| Compound | Case | Functional | Shortest Ta-Mo distance from the solute [Å] | Bader charge of the Ta solute [e] | Voronoi volume of the Ta solute [Å³] |
|---|---|---|---|---|---|
| Ta at the Σ3 (111)[1-10] symmetric tilt grain boundary of bcc Mo | most favorable segregation site, 1 solute per 0.69 nm² | DFT-r2SCAN | 2.71 | 0.67 | 17.7 |